| Compound | Symmetry | System | Functional | Remark | Result |
|---|---|---|---|---|---|
| 1T-Sc2CCl2 | - | - | RPA@r2SCAN | doubtful: it includes the strain energy of another functional's geometry | formation enthalpy -1.79 eV/atom |
| rhombohedral Au2BiSe | R-3m, rhombohedral | - | PBEsol | - | min. optical phonon freq. at Γ (imag. as negative) 33.13 cm-1 |
| tetragonal TiCu5As | P4/mmm, tetragonal | in the unit cell of TiNi5As | r2SCAN | - | average nearest-neighbour interatomic distance 2.406 Å; mean distance between the Cu site and its first-shell neighbors 2.512 Å |
| tetragonal AgHg2GaS4 | I-42m, tetragonal | - | r2SCAN | - | computed electronic band gap 0.52 eV |
| In2TeSe | - | sheet | HSEsol | doubtful | ionization potential 6.11 eV |
| tetragonal Nb2Ti2BiSb | I4mm, tetragonal | - | PET-MAD-S 1.6 (machine-learned potential) | - | min. optical phonon freq. at Γ (imag. as negative) 66.90 cm-1 |
| cubic TaCu2 | Fd-3m, cubic | +1.6% biaxial strain parallel to (110), zero out-of-plane strain | MACE-MPA-0 (machine-learned potential) | - | E_strained − E_unstrained 7.603 meV per atom; average in-plane stress (σxx + σyy)/2 (tensile > 0) 5.320 GPa |
| hexagonal SrPdO3 | P63/mmc, hexagonal | - | PBEsol | - | formation enthalpy -1.48 eV/atom |
| NiMoCl6 | R-3 | - | HSE06 | - | computed electronic band gap 1.18 eV |
| Ti4RuAl5 | P4/mmm | - | PET-OMat-S (machine-learned potential) | - | bulk modulus B 116 GPa |
| trigonal Pt2NiAuAl6 | P3m1, trigonal | - | HSE06 | - | formation enthalpy -0.85 eV/atom |
| tetragonal Fe2Pt5Zn | I4/mmm, tetragonal | collinear AFM, moments changing sign from one (100) plane to the next | r2SCAN | - | crystal density 16.60 g/cm³; average nearest-neighbour interatomic distance 2.656 Å |
| V2B2C | Cmcm | - | PBE | - | magnetization M 0.00 μB per atom |
| hexagonal Zn4AlGaO7 | P63/mmc, hexagonal | (0001) biaxial strain, ε = +3% | LC-ωPBE | - | computed smallest direct gap 8.629 eV |
| LaLuCu2O4 | P-3m1 | - | PBEsol+DMFT | - | maximum long-time d-shell magnetic moment in the paramagnetic phase 0.011 Bohr magnetons; instantaneous d-shell moment (maximum over sites) 0.386 Bohr magnetons |
| tetragonal Ti3MoRu3Co | P4mm, tetragonal | - | CHGNet 0.3.0 (machine-learned potential) | - | modulus of rigidity (Hill average) 23.15 GPa; Hill Young's modulus EH 66.77 GPa; elastic modulus C11 226.0 GPa; elastic modulus C12 192.4 GPa; elastic modulus C13 173.4 GPa; elastic modulus C33 205.9 GPa |